We ran r2SCAN on an additional O atom in a-W2N (in one simulation cell, at the energetically most favorable site, 2.05, 2.10, 2.11 and 2.17 Å from neighboring W atoms) (remark: a learned potential made the glass) and found that its lowest of the three normal-mode frequencies of oxygen in a rigid host is 386 1/cm, its ν2 of O (fixed host, ν1 ≤ ν2 ≤ ν3) is 466 1/cm and its frequency of the highest of three localized O vibrations with the host held fixed is 569 1/cm.